BEEF-vdW on rev-vdW-DF2 geometries predicts that an ordered monolayer of the carboxylic acid C5H10O2 (R-COOH → RCOO* + H*, R = butyl, H* on a surface anion) on bare β-Ga2O3(010) (remark: not checked against measurements; the uncoated surface has a lower, rebuilt form; a small difference, which magnifies errors) has a ΔE_rxn per additional molecule for a coverage change from 1.46 to 2.91 nm⁻² (exothermic if negative) of -2.0 eV and a ΔE_rxn per additional molecule for a coverage change from 2.91 to 4.37 nm⁻² (exothermic if negative) of -1.7 eV.
PBE0-D3(BJ) on r2SCAN+rVV10 geometries predicts that the reaction Si-CH3 + HBr → Si-Br + CH4 of one molecule with one Si-CH3 bond in organosilicate glass (SiCOH) with one methyl group to three Si (modelled as Si30C10O55H30) (at the bond with the lowest transition state found) (remark: barely checked against measurements; the glass is a bond-switching model; probably about 0.2 eV too low, to judge by coupled cluster on molecules) has an energy barrier relative to the most stable pre-reaction complex at the bond of 1.78 eV.
r2SCAN on HSE06 geometries gives Zn on Al's site next to interstitial H in wurtzite AlN (space group P63mc) (charge -1, spin 1/2, about Cs symmetry, nucleus: Zn with 4 N at 2.01 to 2.04 Å, part of the defect, 2.37 Å from the atom with the most spin) (remark: this charge is never the stable one; the isotropic part lacks core polarization) a ⁶⁷Zn isotropic hyperfine interaction A_iso of 3.76 MHz and an axial component (A∥ − A_iso)/2 of the ⁶⁷Zn hyperfine tensor of 0.29 MHz.
rev-vdW-DF2 gives an ordered monolayer of the carboxylic acid C13H23F3O2 (R-COOH → RCOO* + H*, R = 12,12,12-trifluorododecyl, H* on a surface anion) on bare rutile SnO2(110) (4.66 molecules per nm², 2 per cell) (remark: this kind of calculation missed its lab check; sensitive to the slab's thickness; such changes were mostly too negative; not every molecule is bonded to the surface; protons moved, so the layer isn't quite the equation's product) a work function shift ΔΦ on coating (vacuum-level step, excluding band bending) of -0.35 eV.
DLPNO-CCSD(T)/CBS//B3LYP-D4 plus ωB97M-V/SMD solvation predicts that Si–Si bond rupture in aqueous medium with NH2O⁻ as the etching species (silicon represented by the cluster SiH(OH)2–SiH3) (3 further explicit waters, etchant at 1 mol/L, associative path) (remark: this method missed its lab check; the change with temperature is unreliable) has a log10 k (Eyring, per bond, k in s⁻¹, 80 °C, 1 M etchant) of 7.2.
HSE06 predicts that a near-interfacial O vacancy in the Al2O3/GaAs(001) heterostructure (As-terminated substrate) (2.5 Å into the amorphous Al2O3 from interface 1, the upper As-terminated (001) face of GaAs against Al2O3, at a site bonded to 3 Al) (remark: one site in one model; one charge is only metastable; a lower structure may be missing; this method missed its lab check) has a (+2/0) charge transition level above the VBM of amorphous Al2O3 of 3.44 eV and a CTL (+2/0) depth below the a-Al2O3 CBM of 1.99 eV.
rev-vdW-DF2 predicts that the reaction SiH3N(CH3)2* → SiH2N(CH3)2* + H* on Si-terminated CoSi2(111) precovered with 3.6 N(CH3)2 per nm² (1.12 nm² cell) (remark: this method missed its lab check on clean surfaces' barriers) has an activation energy from the adsorbed reactant of 0.71 eV and a transition-state level on the energy profile, with the gas-phase reactant as zero of 0.27 eV.
B3LYP-D4/C-PCM gives the transition state in the aqueous cleavage of the Si-O bond of Si(C2H5)(CH3)2-OSiH3 (a cluster model of a silylated oxide or low-k film) by water (helped by H3PO4) (3 further explicit waters, etchant at 1 mol/L, direct path with no adduct; at this point: Si-O forms, Si-O breaks and 2 H transfers) an interatomic distance r(Si-O) for the bond to the departing group of 2.292 Å, an absolute value of the imaginary frequency of 73 cm⁻¹, a forming Si–O bond distance of 1.906 Å and a ∠(incoming group···central atom–leaving group) of 177 degrees.